According to r2SCAN+U, MnZrO3 in R3c has an enthalpy of formation of -3.1 eV per atom.
According to r2SCAN+rVV10, C16H21N3 in Cc has an enthalpy of formation of -0.1 eV per atom.
At the r2SCAN meta-GGA level, CuZr2Sc in I4/mmm shows an enthalpy of formation of -0.1 eV per atom.
At the r2SCAN+rVV10 level, C13H15NO4Zn in P-1 shows an enthalpy of formation of -0.3 eV per atom.
At the r2SCAN meta-GGA level, Sn2Cu4Sr in I4/mcm shows an enthalpy of formation of -0.2 eV per atom.
According to r2SCAN meta-GGA, Rh7Ru2Ni2 in P-1 has an enthalpy of formation of 0.0 eV per atom.
According to r2SCAN meta-GGA, AuNb3Ta4 in Pmmm has an enthalpy of formation of 0.0 eV per atom.
At the r2SCAN+U level, CoNiCa2O6 in I4/m shows an enthalpy of formation of -1.8 eV per atom.
According to r2SCAN+U, NiSr2AsO6 in Fm-3m has an enthalpy of formation of -2.1 eV per atom.
At the r2SCAN meta-GGA level, 1:2 ordered perovskite Ta2MgBa3O9 shows an enthalpy of formation of -3.3 eV per atom.
At the r2SCAN meta-GGA level, NbNa3OF6 in P212121 shows an enthalpy of formation of -3.2 eV per atom.
At the r2SCAN+rVV10 level, C21H12ClN3O in P-1 shows an enthalpy of formation of 0.1 eV per atom.